[MACE-MPA-0 (machine-learned potential)] Mn6RuPtN2 in P4/mmm, +0.75% biaxial strain in the (001) plane: V/N = 11.3 Å3/atom